Q: What does DFT-LDA give for rhombohedral ZnGeN2 (zinc germanium nitride) in #166?
A: The CBM effective mass is 0.44 mₑ.

Q: What does PBEsol+D3(BJ) give for a 2D form of Na2H6SnS6?
A: The CBM effective mass is 0.98 mₑ.

Q: What does DFT (PBEsol) give for orthorhombic ZrTiO4 (zirconium titanate) in #65 (-0.5% isotropic strain within the (001) plane) (remark: doubtful)?
A: The CBM effective mass is 0.90 mₑ.

Task: estimate the PBEsol+U result for monoclinic TaSbO5 in #6.
Answer: CBM effective mass 0.47 mₑ